| Formula | Symmetry | Case | Functional | Remark | Result |
|---|---|---|---|---|---|
| FeAl6 (111) surface | Cmcm, orthorhombic | no spin | DFT (r2SCAN) | - | surface formation energy 1.18 J/m2 |
| Cu2ZnSiTe2S2 | C2 | - | DFT (r2SCAN) | - | atomic volume 22.0 Å3/atom |
| LaBiV2O8 | I-4m2 | - | hybrid DFT (HSE06) | - | computed smallest direct band-gap energy Eg,dir 4.81 eV; density ρ 5.43 g/cm³; energy relative to competing phases 6 meV per atom |
| Y3Si2 | P4/mbm, tetragonal | - | r²SCAN+rVV10 | - | atomic volume 23.7 Å3/atom |
| Cu2SiTe2S | Cmc21 | - | DFT (r2SCAN) | - | highest principal lattice thermal conductivity (LTC) at 300 K from an r2SCAN phonon BTE calculation 4.59 W/(m·K) |
| B4C | Cm, monoclinic | - | DFT (r2SCAN) | - | effective mass of electrons 0.68 m_e |
| Sr4SeS3 | C2/m, monoclinic | - | phonons at Γ and the response to a field (r²SCAN+rVV10) | - | AMSET input static dielectric constant ε0 10.2; effective polar-optical-phonon (POP) energy 33 meV |
| Hg2Cd2ZnTe5 | I-4m2, tetragonal | - | ensemble Monte Carlo (on r²SCAN's valleys corrected by HSE06) | - | maximum of the electron velocity–field curve 1.63 10⁷ cm/s; field E at which electron vd reaches 90% of v_max 5.3 kV/cm; Monte Carlo electron mobility along the field 3100 cm²/Vs; average electron velocity over the first 50 nm at 100 kV/cm 4.98 10⁷ cm/s |
| LuGaO3 | P6_3cm, hexagonal | - | DFT (r2SCAN) | - | high-frequency dielectric constant ε∞ (r2SCAN) 3.96 |
| Fe4AlSi3 | R3, rhombohedral | - | r²SCAN, from the optical spectrum | - | free-carrier plasma energy 2.52 eV |
| spinel ZnFe2O4 | Fd-3m | (311) surface | DFT (r2SCAN) | may be polar | surface formation energy 1.24 J/m2 |
| GdCrB4 | Pbam | double counting: fixed, kelvin: 600, wavelength: 633 | r²SCAN+DMFT at 600 K with a fixed double counting, paramagnetic, from the conductivity under 0.5 eV | - | plasma energy from the DMFT conductivity integrated up to 0.5 eV 1.78 eV |
| TlLaTe2 | R-3m, rhombohedral | - | r²SCAN+rVV10 | - | bulk modulus B0 33 GPa |
| Zr2ZnAl3 | P63/mmc | - | DFT (LDA) | - | magnetic moment per atom 0.00 Bohr magnetons per atom |
| NdNiSiN | P4/nmm, tetragonal | - | DFT-PBEsol | - | density ρ 7.11 g/cm³; energy relative to competing phases -51 meV per atom; electronic density of states at the Fermi level N(EF) 0.46 per eV per atom |
| Zr2Au2In | P4/mbm | - | DFT (r2SCAN) | - | magnetic moment per atom 0.00 Bohr magnetons per atom |